DFT results

compound	case	method	remark	E_elec(products) − E_elec(reactants) [eV]	free energy change of the reaction at 200 °C, 1 bar of each gas [eV]	free energy change of the reaction at 300 °C, 1 bar of each gas [eV]	free energy change of the reaction at 400 °C, 1 bar of each gas [eV]
reaction Rh(Me-amd)(CO)2(g) + 6 N2O(g) → Rh(s) + 4 CO2(g) + 2 HCN(g) + 7/2 H2(g) + 6 N2(g)	Me-amd: N,N'-dimethylacetamidinate	optB88-vdW//rev-vdW-DF2	this method missed its lab check, putting depositions too far uphill	-11.65	-18.16	-19.29	-20.43
reaction Ru(C2H5)Cp(CO)2(g) + 2 CH3CH2OH(g) → Ru(s) + 2 CH3CHO(g) + 7/2 C2H4(g) + 2 CO(g)	-	RPBE//rev-vdW-DF2	this method missed its lab check, putting depositions too far uphill	3.37	-0.53	-1.24	-1.94